First-principles data

Calculations on B bound to a monovacancy in Zr (zirconium) (P6₃/mmc) (B at a site neighboring 6 Zr) with r2SCAN yield a nearest B–Zr separation of 2.29 angstrom, a B distance to the closest unrelaxed Zr site (occupied sites only) of 2.21 angstrom and a distance from B to the nearest Zr vacancy of 3.9 angstrom.